Calculated properties

## Au3Bi in Pm-3n
r²SCAN results
formation enthalpy: 0.18 eV/atom

## monoclinic Br2 Te2 Th1 in C2/m, #12
r2SCAN+rVV10 results
formation enthalpy: -1.43 eV/atom

## cubic Ir2 Mg1 Sc1 in Fm-3m, #225
r²SCAN results
formation enthalpy: -0.77 eV/atom

## tetragonal Cu3 S2 in P-421m, #113
GGA-PBEsol results
formation enthalpy: -0.22 eV/atom

## cubic Al3 Ir4 Mg1 in Im-3m, #229
r²SCAN results
formation enthalpy: -0.94 eV/atom

## orthorhombic Ga1 In1 N2 in Pna21, #33
r²SCAN results
formation enthalpy: -0.36 eV/atom

## Rb3NbS4 in I-43m
r2SCAN+D3 results
formation enthalpy: -1.42 eV/atom

## monoclinic Se2 Sn1 Sr1 in Pm, #6
r2SCAN+rVV10 results
formation enthalpy: -1.42 eV/atom

## tetragonal Ge1 Pt2 in I4/mmm, #139
r²SCAN results
formation enthalpy: -0.43 eV/atom

## ThTeO5 in Immm
r²SCAN results
formation enthalpy: -2.32 eV/atom

## hexagonal Ge1 Hf1 Rh1 in P-62m, #189
GGA-PBEsol results
formation enthalpy: -0.92 eV/atom

## orthorhombic Ge4 K3 Pt1 in Pmmn, #59
r2SCAN+rVV10 results
formation enthalpy: -0.30 eV/atom